{"formula": "reaction Ru(CH2CHCH2)2(cod)* + H* → Ru(CH2CHCH2)(cod)* + CH3CHCH2* on Ru(0001)", "case": "cod: 1,5-cyclooctadiene", "xc": "harmonic transition-state theory on r²SCAN+rVV10//rev-vdW-DF2", "remark": "the same calculation in rev-vdW-DF2 missed its lab check on barriers", "log10 of the forward rate coefficient in s⁻¹ per surface site at 200 °C, for unit coverages of the reactants": 0.3, "log10 of the forward rate coefficient in s⁻¹ per surface site at 300 °C, for unit coverages of the reactants": 2.7, "log10 of the forward rate coefficient in s⁻¹ per surface site at 400 °C, for unit coverages of the reactants": 4.4, "log10(k_rev/s⁻¹) at 300 °C, per site at unit coverages": -18.7}